First-principles data

When ScTlF6 in R-3 is calculated with HSE06+BSE, the binding energy E_bind of the lowest momentum-direct exciton is 1.936 eV, the energy of the lowest optically active exciton is 4.416 eV and the refractive index n at 589 nm with electron-hole interaction is 1.673. We ran HSE06 on Cu5La in F-43m and found that its minimum optical phonon frequency ω_min at the Γ point (imaginary modes negative) is 84.72 cm-1. When C12H16NiO2Se8 in P-1 is calculated with LDA+U (remark: doubtful: the gap is so narrow that the bands may be inverted), the me* is 1.37 m₀. We ran PBEsol on In3AlAs2Sb2 in Amm2 and found that its cell volume per atom is 29.9 Å³ per atom. When pyrochlore calcium pyrotantalate (+1.6% uniaxial strain along [111]) is calculated with PBEsol, the calculated Eg^dir is 2.338 eV. We ran AK13 on Be2GeSiAs4 in Ama2 and found that its hole eff. mass (directional harmonic avg.) is 0.273 m₀. When AlIn3P2Sb2 in C2 is calculated with r2SCAN, the calculated energy gap is 0.37 eV. We ran PBEsol+DMFT on MnSr2F6 in Cmce (on the lattice of Sr2CuF6) and found that its highest long-lived on-site d-electron moment in the paramagnetic (PM) phase is 4.917 μB and its instantaneous d-shell moment (maximum over sites) is 4.925 μB. When CrNiSb2 in P63/mmc is calculated with PBEsol+DMFT (remark: not the ground state), the highest long-lived on-site d-electron moment in the paramagnetic (PM) phase is 4.048 μB and the instantaneous d-shell moment (maximum over sites) is 4.181 μB. We ran PBEsol on Mg2CdZnS4 in P3m1 and found that its formation energy per atom is -1.05 eV atom⁻¹. We ran HSE06 on In4Co2Y3 in P-6 and found that its cell volume per atom is 21.4 Å³ per atom. We ran LDA on CdMgO2 in P4/nmm and found that its calculated energy gap is 0.79 eV. When Pt3NiSi8 in Pm-3m (+2.4% biaxial strain in the (110) plane, other dimensions held) is calculated with PBEsol (remark: doubtful: two programs disagree under PBEsol), the index of refraction n for 193 nm light is 2.038. We ran HSE06+D3 on C4F6 in R-3m (+3% biaxial strain in the (0001) plane, other dimensions held) and found that its calculated Eg^dir is 7.753 eV, its elastic strain energy is -0.497 meV atom⁻¹ and its average in-plane normal stress (+ tensile, − compressive) is 0.433 GPa. When GeSiO4 in P1 is calculated with r2SCAN, the cell volume per atom is 18.5 Å³ per atom. We ran r2SCAN on CoAlCu10 in P-62m and found that its cell volume per atom is 11.7 Å³ per atom.